Calculated properties

Task: estimate the RPA+rSE@PBEsol//r2SCAN+rVV10 result for acetylacetone (enol) adsorbed on β-Si3N4(0001) with 6.0 F and 6.0 NH per nm² (coverage 0.67 per nm², intact) (remark: not checked against measurements).
Answer: adsorption energy (negative if bound) -0.58 eV

Task: estimate the r2SCAN meta-GGA result for Fe solute atom at an Zr lattice site near the I2 SF on (0001) of hexagonal Zr (P6_3/mmc).
Answer: magnetic moment of Fe (on the site nearest the fault plane) 3.14 μB and magnetic moment of Fe (far from the fault) 3.18 μB

Task: estimate the GGA-PBEsol result for Ga migration by the vacancy mechanism in hexagonal La2O3 (P-3m1) (path: the lowest for long-range travel within one plane, on La's site, paired with a vacancy of La, charge -3) (remark: a rival form or path lies close; not checked against measurements).
Answer: lowest principal value of the saddle's elastic dipole less the ground state's orientation average (positive if it expands the crystal) -3.9 eV, middle principal value of the saddle's elastic dipole less the ground state's orientation average (positive if it expands the crystal) 2.0 eV and highest principal value of the saddle's elastic dipole less the ground state's orientation average (positive if it expands the crystal) 10.8 eV

Q: What does ωB97X-D3(BJ) give for gaseous ReO2⁺ (triplet, cation of: rhenium dioxide) (remark: a ground state's spin is unsure)?
A: The Re-O distance (center to ligand) is 1.655 Å and the O-Re-O angle is 112 degrees.

Task: estimate the r2SCAN meta-GGA result for an O atom (bonded to 2 In, 1 Ga and 1 Zn; 3.84 Å from the defect) at interstitial H (charge -1; as H on metal; nearest metals Zn at 1.6 Å, Zn at 1.8 Å, Ga at 2.8 Å, Ga at 3.0 Å and In at 3.1 Å) in a-InGaZnO4 (cooling rate 3 K/ps) (remark: not checked against measurements; a learned potential made the glass; usually not the lowest form at this charge; without the cell's charged background, about 0.2 eV higher per unit of positive charge; with the core hole its sign may differ).
Answer: initial-state O 1s binding-energy shift (relative to its element's mean in the defect-free film) 0.35 eV and initial-state O 1s binding-energy shift (relative to the same atom without the defect) -0.04 eV

Q: What does PBE0-D3(BJ)//ωB97X-D3(BJ) give for the gas-phase dissociative ionization e⁻ + GaCl3(CO) → GaCl3 + CO⁺ + 2 e⁻ (remark: not checked against measurements)?
A: The thermochemical threshold energy at 0 K is 14.32 eV.

Task: estimate the transition-state theory on rev-vdW-DF2//r2SCAN+rVV10 result for the reaction aniline → C6H6N* + H* (by C-H scission) on clean iridium (111) surface (A = 1.02 nm², P = 10 Pa) (remark: this method missed its lab check on sticking probabilities; with estimated vibrations).
Answer: log10 of the rate constant of the reaction from the adsorbed state in s⁻¹ (250 °C) 3.0

Q: What does ωB97M-V/SMD//B3LYP-D4 give for the first intermediate in the aqueous cleavage of the Ge-H bond of Ge(GeH3)(OH)2-H (a cluster model of germanium) by F⁻ (3 further explicit waters, etchant at 1 mol/L, associative path; at this point: adduct)?
A: The Ge-H Wiberg bond order (bond to the leaving group) is 0.89, the intrinsic atomic orbital charge on the central Ge is 1.06 e, the intrinsic atomic orbital charge on the leaving H is -0.13 e and the Ge-F Wiberg bond order (new bond) is 0.29.